First-principles data

Calculations on Sb$_{2}$Ge$_{2}$Se$_{5}$ (space group P-3m1, #164) with DFT (LDA) yield an atomic volume of 24 Å3/atom.
With MACE-MPA-0 (machine-learned potential), we obtain for Y2TaNbO8 (space group C2) a VRH shear modulus G of 62.60 GPa and a Hill-averaged Young's modulus of 163.6 GPa.
With DFT-PBEsol, we obtain for a neutral vacancy on the Ti sublattice in barium titanate (BaTiO$_{3}$) (space group Pm, #6) (30-atom cell) a calculated largest eigenvalue gap in the neighborhood of the Fermi level of 2.410 eV and a calculated ε(lowest unoccupied) − ε(highest occupied) of 0.000 eV. Measurements on BaTiO3 (perovskite) find a band gap of 3.2 eV (approximate, undoped).
With DFT-PBE, we obtain for the (110) YPbPS surface (space group P4/mmm, #123) (11.6 Å film) a γ$_{surf}$ of 0.4 J/m^2.